## monoclinic BiAuO2 [P2_1/m]
r2SCAN results
elastic constant (C44): 24.3 GPa
elastic constant (C55): 21.8 GPa
elastic constant (C66): 18.8 GPa
elastic constant (C15): 18.8 GPa
elastic constant (C25): -2.9 GPa
elastic constant (C35): -7.9 GPa

## Sc2Rh5AlB2 [P4/mbm]
r2SCAN results
elastic constant (C11): 358 GPa
elastic constant (C12): 134 GPa
elastic constant (C13): 146 GPa
elastic constant (C33): 324 GPa
elastic constant (C44): 104 GPa
elastic constant (C66): 129 GPa

## monoclinic PbGe(PO4)2 [C2/c]
r2SCAN results
elastic constant (C46): 1.0 GPa

## Y2MgSe4 [Fd-3m]
r²SCAN+rVV10 results
elastic constant (C11): 76.7 GPa
elastic constant (C12): 48.7 GPa
elastic constant (C44): 27.0 GPa

## orthorhombic Sc2Co2Sn [Cmmm]
r2SCAN results
elastic constant (C44): 65.2 GPa
elastic constant (C55): 49.5 GPa
elastic constant (C66): 71.6 GPa

## orthorhombic VCoAl [Cmcm]
r2SCAN results
elastic constant (C11): 276 GPa
elastic constant (C12): 109 GPa
elastic constant (C13): 109 GPa
elastic constant (C22): 368 GPa
elastic constant (C23): 77.0 GPa
elastic constant (C33): 346 GPa

## monoclinic PtSe4 [P2_1/c]
r²SCAN+rVV10 results
elastic constant (C11): 47.6 GPa
elastic constant (C12): 17.1 GPa
elastic constant (C13): 9.5 GPa
elastic constant (C22): 114 GPa
elastic constant (C23): 37.9 GPa
elastic constant (C33): 93.1 GPa

## monoclinic Zn2As2O7 [C2/c]
r2SCAN results
elastic constant (C46): -5.0 GPa